rev-vdW-DF2 predicts that a bilayer of GaSe-type Ga2SSe (Se-Ga-Ga-S from the bottom) on PtSe2 in AbC BaaB stacking (stacking notation starts at the bottom, capitals mark anions, common in-plane lattice imposed on the layers) (remark: not checked against measurements) has a potential step (top vacuum minus bottom vacuum) of -135.7 mV, an interlayer shear mode frequency in the rigid-layer approximation of 15.1 cm⁻¹ and a rigid-layer LBM frequency of 26.3 cm⁻¹.

HSE06-D3(BJ) on r2SCAN+rVV10 geometries gives a bilayer of SnSSe (S-Sn-Se from the bottom) on GaSe in AbbA CaB stacking (sites lettered from the bottom, anions in capitals, strained to a common lattice) (remark: not checked against measurements) a potential step (top vacuum minus bottom vacuum) of 297.4 mV.

HSE06-D3(BJ) on r2SCAN+rVV10 geometries gives a bilayer of GaSe-type GaInS2 (S-In-Ga-S from the bottom) on GaSe midway between AbbA BaaB and AbbA CbbC stacking (stacking notation starts at the bottom, capitals mark anions, common in-plane lattice imposed on the layers) (remark: not checked against measurements) a potential step (top vacuum minus bottom vacuum) of 370.5 mV.